Computed values

| crystal | case | theory | remark | result |
|---|---|---|---|---|
| V-doped Si3Ge (P-4m2, 6.25% of Ge sites substituted, 7.5×10²⁰ cm⁻³) | ordered alloy, neutral dopants in a periodic supercell, undoped r2SCAN lattice parameters, without SOC | r²SCAN | not checked against measurements | calculated mean energy of the majority-spin V d level in the gap (above the valence band edge) 0.26 eV; calculated bottom of the majority-spin V d level in the gap (above the valence band edge) 0.11 eV; calculated top of the majority-spin V d level in the gap (above the valence band edge) 0.37 eV; filling of the majority-spin V d level in the gap 2.0 %; share on V of the majority-spin V d level in the gap 81 % |
| a Si dangling bond (backed by two Si and one O) near the interface of Al2O3 on Si(001) | 0.6 Å into the Si from interface 2, the lower (001) face of Si against Al2O3, total charge 0, reaction: Si-F + H2O → Si-OH + HF | r2SCAN + transition-state theory with a kT/h prefactor | one path at one site in one model; an end point may not be fully relaxed; not checked against measurements | log10 of the zero-point-corrected forward rate per second (at 125 °C) -11.4; log10 of the zero-point-corrected forward rate per second (at 400 °C) -1.2 |
| amorphous In-Zn oxide (In:Zn = 2:1) | In atom (bonded to 5 O; 3.87 Å from the defect) at an O vacancy (charge +2; the missing O was bonded to 4 In; nearest metals In at 2.1 Å, In at 2.3 Å, In at 2.5 Å, In at 2.6 Å and In at 3.3 Å) | LAK on r2SCAN geometries | such values missed their lab check, which had only other elements; a learned potential made the glass | quadrupole coupling C_Q of ¹¹⁵In -187 MHz |
| amorphous In-Ga-Zn-O (In:Ga:Zn = 1:2:1) | O atom (bonded to 2 In and 1 Zn; 2.93 Å from the defect) at an O vacancy holding one H (charge -1; as H on metal; the missing O was bonded to 2 In, 1 Ga and 1 Zn; nearest metals Zn at 1.9 Å, In at 2.3 Å, In at 2.3 Å, Ga at 2.5 Å and In at 3.4 Å) | HSE06 on r2SCAN geometries | such values missed their lab check; a learned potential made the glass; it may ionize in a larger cell; metals trap two of the electrons, and in HSE06 such forms are almost never as stable as charge +1 | quadrupole coupling C_Q of ¹⁷O 5.16 MHz |
| Si-Ge bond cleavage of Si(OSiH3)2(GeH3)-GeH3 by F⁻ in water (cluster model of SiGe beneath its native oxide) | 3 additional explicit H₂O, etchant at 1 mol L⁻¹, associative reaction path | ωB97M-V/SMD//B3LYP-D4 | this method missed its lab check; the change with temperature is unreliable; ωB97M-V's barriers for Ge and SiGe are far above those from measured etch rates | log10 of the Eyring rate per bond in s⁻¹ (80 °C, 1 mol/L of etchant) 5.5 |
| amorphous In-Ga-Zn-O (In:Ga:Zn = 2:1:2) | O atom (bonded to 2 In, 1 Ga and 1 Zn; 2.79 Å from the defect) at an O vacancy holding two H (charge +2; as one H on metal and a hydroxyl; the missing O was bonded to 2 In and 1 Zn; nearest metals In at 1.8 Å, Zn at 2.5 Å, Zn at 2.7 Å, In at 2.8 Å and Zn at 3.2 Å) | r²SCAN | not checked against measurements; a learned potential made the glass; the structure isn't a minimum in HSE06; includes a lasting rearrangement of the glass; without the cell's charged background, about 0.2 eV higher per unit of positive charge; with the core hole its sign may differ | initial-state O 1s binding-energy shift (relative to its element's mean in the defect-free film) 0.42 eV; initial-state O 1s binding-energy shift (relative to the same atom without the defect) 0.09 eV |
| borosilicate glass with four B to 15 Si (modelled as Si30B8O72) | one CO2 molecule, at one cell's bottleneck, in a ring of 8 Si, 2 B and 10 O atoms, centred 1.78 Å from the nearest atom of the undisturbed glass, closest contact C to O 2.39 Å | r2SCAN+rVV10 | not checked against measurements; the glass is a bond-switching model | barrier to permeation (highest point of the easiest path through the glass, relative to the free gas) 0.90 eV; zero-point correction to the barrier to permeation 0.04 eV |
| amorphous In-Zn-O with In:Zn = 1:2 | O atom (neighbours Zn at 1.94 Å (which has 4 O), Zn at 2.05 Å (5 O), In at 2.18 Å (5 O), In at 2.24 Å (6 O)), quenched structure 5, no defects, broadening of 1 eV, energy axis shifted so the ZnO peak matches experiment | r2SCAN with a full core hole | not checked against measurements; a learned potential made the glass | peak cross-section of the O K-edge absorption (1st of 3 peaks) 1.02 Mb; peak cross-section of the O K-edge absorption (2nd of 3 peaks) 0.95 Mb; peak cross-section of the O K-edge absorption (3rd of 3 peaks) 0.35 Mb |